Computed values

Crystal  Symmetry  Theory  Result
HfMnNiAl5  I4mm  r²SCAN  unscreened free-carrier plasma energy ħω_p 3.39 eV; minimum unscreened plasma energy over polarizations 2.74 eV; lowest bulk plasmon energy 17.16 eV; fraction of incident sunlight absorbed by an opaque specimen 44 %; luminous transmittance T_lum for a 10 nm thin film 20 %; width of the photon-energy range with hyperbolic dispersion 0.00 eV
La₂Zn₄Ge₃Si  #115  r²SCAN  unscreened free-carrier plasma energy ħω_p 4.56 eV; minimum unscreened plasma energy over polarizations 1.60 eV; lowest bulk plasmon energy 14.23 eV; fraction of incident sunlight absorbed by an opaque specimen 39 %; luminous transmittance T_lum for a 10 nm thin film 17 %; width of the photon-energy range with hyperbolic dispersion 0.28 eV
LaNi₄Al₈  #139  r²SCAN  unscreened free-carrier plasma energy ħω_p 4.07 eV; minimum unscreened plasma energy over polarizations 3.75 eV; lowest bulk plasmon energy 15.91 eV; fraction of incident sunlight absorbed by an opaque specimen 42 %; luminous transmittance T_lum for a 10 nm thin film 23 %; width of the photon-energy range with hyperbolic dispersion 0.00 eV
TaRhCu  #44  r²SCAN  unscreened free-carrier plasma energy ħω_p 4.86 eV; minimum unscreened plasma energy over polarizations 3.38 eV; lowest bulk plasmon energy 12.60 eV; fraction of incident sunlight absorbed by an opaque specimen 46 %; luminous transmittance T_lum for a 10 nm thin film 21 %; width of the photon-energy range with hyperbolic dispersion 0.00 eV
Mg₃Ir  #62  r²SCAN  unscreened free-carrier plasma energy ħω_p 4.15 eV; minimum unscreened plasma energy over polarizations 3.99 eV; lowest bulk plasmon energy 13.18 eV; plasmonic FOM (−Re ε/Im ε) at 633 nm 0.28; fraction of incident sunlight absorbed by an opaque specimen 37 %; luminous transmittance T_lum for a 10 nm thin film 25 %
La2Rh4ZnGa3  P-4m2  r²SCAN  unscreened free-carrier plasma energy ħω_p 3.40 eV; minimum unscreened plasma energy over polarizations 2.68 eV; lowest bulk plasmon energy 13.12 eV; fraction of incident sunlight absorbed by an opaque specimen 40 %; luminous transmittance T_lum for a 10 nm thin film 21 %; width of the photon-energy range with hyperbolic dispersion 0.00 eV
Ba₂ZnAl₇  #115  r²SCAN  unscreened free-carrier plasma energy ħω_p 3.62 eV; minimum unscreened plasma energy over polarizations 1.81 eV; lowest bulk plasmon energy 11.85 eV; fraction of incident sunlight absorbed by an opaque specimen 41 %; luminous transmittance T_lum for a 10 nm thin film 14 %; width of the photon-energy range with hyperbolic dispersion 0.00 eV
Ca₂PdZn₂P₃  #194  r²SCAN  unscreened free-carrier plasma energy ħω_p 3.12 eV; minimum unscreened plasma energy over polarizations 0.35 eV; lowest bulk plasmon energy 15.22 eV; interband absorption edge 0.51 eV; fraction of incident sunlight absorbed by an opaque specimen 65 %; luminous transmittance T_lum for a 10 nm thin film 55 %
ZrPd₁₂Sn₃  #123  r²SCAN  unscreened free-carrier plasma energy ħω_p 2.57 eV; minimum unscreened plasma energy over polarizations 2.17 eV; plasmonic FOM (−Re ε/Im ε) at 633 nm 0.11; fraction of incident sunlight absorbed by an opaque specimen 38 %; luminous transmittance T_lum for a 10 nm thin film 15 %; width of the photon-energy range with hyperbolic dispersion 0.00 eV
Sc3Ir  Immm  r²SCAN  unscreened free-carrier plasma energy ħω_p 4.20 eV; minimum unscreened plasma energy over polarizations 3.81 eV; lowest bulk plasmon energy 13.38 eV; fraction of incident sunlight absorbed by an opaque specimen 46 %; luminous transmittance T_lum for a 10 nm thin film 29 %; width of the photon-energy range with hyperbolic dispersion 0.00 eV
Zr₂SnN  #166  r²SCAN  unscreened free-carrier plasma energy ħω_p 5.55 eV; minimum unscreened plasma energy over polarizations 4.22 eV; lowest bulk plasmon energy 15.40 eV; plasmonic FOM (−Re ε/Im ε) at 633 nm 0.19; fraction of incident sunlight absorbed by an opaque specimen 38 %; luminous transmittance T_lum for a 10 nm thin film 28 %
ScPd₂Ge  #63  r²SCAN  unscreened free-carrier plasma energy ħω_p 3.80 eV; minimum unscreened plasma energy over polarizations 2.69 eV; lowest bulk plasmon energy 13.39 eV; fraction of incident sunlight absorbed by an opaque specimen 46 %; luminous transmittance T_lum for a 10 nm thin film 27 %; width of the photon-energy range with hyperbolic dispersion 0.00 eV
SrLa₂YIr  #123  r²SCAN  unscreened free-carrier plasma energy ħω_p 2.90 eV; minimum unscreened plasma energy over polarizations 2.70 eV; lowest bulk plasmon energy 10.15 eV; fraction of incident sunlight absorbed by an opaque specimen 45 %; luminous transmittance T_lum for a 10 nm thin film 28 %; width of the photon-energy range with hyperbolic dispersion 0.00 eV
TiRhGa  #194  r²SCAN  unscreened free-carrier plasma energy ħω_p 3.78 eV; minimum unscreened plasma energy over polarizations 3.11 eV; lowest bulk plasmon energy 16.17 eV; plasmonic FOM (−Re ε/Im ε) at 633 nm 0.15; fraction of incident sunlight absorbed by an opaque specimen 39 %; luminous transmittance T_lum for a 10 nm thin film 23 %
Ti2Pt2Au  P4/mbm  r²SCAN  unscreened free-carrier plasma energy ħω_p 3.66 eV; minimum unscreened plasma energy over polarizations 3.45 eV; lowest bulk plasmon energy 11.55 eV; fraction of incident sunlight absorbed by an opaque specimen 43 %; luminous transmittance T_lum for a 10 nm thin film 22 %; width of the photon-energy range with hyperbolic dispersion 0.00 eV
NbCoSi  #62  r²SCAN  unscreened free-carrier plasma energy ħω_p 1.63 eV; minimum unscreened plasma energy over polarizations 1.30 eV; lowest bulk plasmon energy 21.64 eV; fraction of incident sunlight absorbed by an opaque specimen 43 %; luminous transmittance T_lum for a 10 nm thin film 18 %; width of the photon-energy range with hyperbolic dispersion 0.00 eV
HfMo₂Al₂  #127  r²SCAN  unscreened free-carrier plasma energy ħω_p 2.27 eV; minimum unscreened plasma energy over polarizations 2.02 eV; lowest bulk plasmon energy 19.64 eV; fraction of incident sunlight absorbed by an opaque specimen 51 %; luminous transmittance T_lum for a 10 nm thin film 22 %; width of the photon-energy range with hyperbolic dispersion 0.00 eV
Pd₂InAl  #123  r²SCAN  unscreened free-carrier plasma energy ħω_p 7.51 eV; minimum unscreened plasma energy over polarizations 6.86 eV; lowest bulk plasmon energy 14.54 eV; plasmonic FOM (−Re ε/Im ε) at 633 nm 0.25; fraction of incident sunlight absorbed by an opaque specimen 32 %; luminous transmittance T_lum for a 10 nm thin film 39 %
Ti4Nb3Pt2  P-3m1  r²SCAN  unscreened free-carrier plasma energy ħω_p 3.41 eV; minimum unscreened plasma energy over polarizations 2.94 eV; lowest bulk plasmon energy 13.96 eV; plasmonic FOM (−Re ε/Im ε) at 633 nm 0.32; fraction of incident sunlight absorbed by an opaque specimen 33 %; luminous transmittance T_lum for a 10 nm thin film 12 %
ScMgAuIn  #216  r²SCAN  unscreened free-carrier plasma energy ħω_p 5.55 eV; lowest bulk plasmon energy 12.22 eV; plasmonic FOM (−Re ε/Im ε) at 633 nm 0.01; fraction of incident sunlight absorbed by an opaque specimen 40 %; luminous transmittance T_lum for a 10 nm thin film 31 %; avg. Im ε_inter for λ from 800 to 2500 nm 27
Ti₂PtZn  #139  r²SCAN  unscreened free-carrier plasma energy ħω_p 5.32 eV; lowest bulk plasmon energy 13.51 eV; plasmonic FOM (−Re ε/Im ε) at 633 nm 0.29; fraction of incident sunlight absorbed by an opaque specimen 39 %; luminous transmittance T_lum for a 10 nm thin film 31 %; width of the photon-energy range with hyperbolic dispersion 0.00 eV
Fe₃Pd₂  #123  r²SCAN  unscreened free-carrier plasma energy ħω_p 6.18 eV; minimum unscreened plasma energy over polarizations 5.85 eV; plasmonic FOM (−Re ε/Im ε) at 633 nm 0.35; fraction of incident sunlight absorbed by an opaque specimen 35 %; luminous transmittance T_lum for a 10 nm thin film 23 %; width of the photon-energy range with hyperbolic dispersion 0.00 eV
SrCuGa₂Si  #44  r²SCAN  unscreened free-carrier plasma energy ħω_p 4.60 eV; minimum unscreened plasma energy over polarizations 3.28 eV; lowest bulk plasmon energy 13.66 eV; fraction of incident sunlight absorbed by an opaque specimen 45 %; luminous transmittance T_lum for a 10 nm thin film 21 %; width of the photon-energy range with hyperbolic dispersion 0.07 eV
Ba₂GaAl₂  #12  r²SCAN  unscreened free-carrier plasma energy ħω_p 2.06 eV; minimum unscreened plasma energy over polarizations 1.16 eV; lowest bulk plasmon energy 9.99 eV; fraction of incident sunlight absorbed by an opaque specimen 53 %; luminous transmittance T_lum for a 10 nm thin film 35 %; width of the photon-energy range with hyperbolic dispersion 0.00 eV